| formula | case | method | remark | ¹⁷O NMR quadrupolar coupling parameter C_Q [MHz] |
|---|---|---|---|---|
| a-InGaZnO4 (low density, 5.24 g/cc) | O atom (bonded to 2 In and 1 Ga; 2.64 Å from the defect) at interstitial H (charge -1; as H on metal; nearest metals Zn at 1.8 Å, In at 1.9 Å, In at 2.8 Å, Ga at 2.8 Å and In at 3.1 Å) | LAK on r²SCAN geometries | such values missed their lab check; a learned potential made the glass; usually not the lowest form at this charge | 5.18 |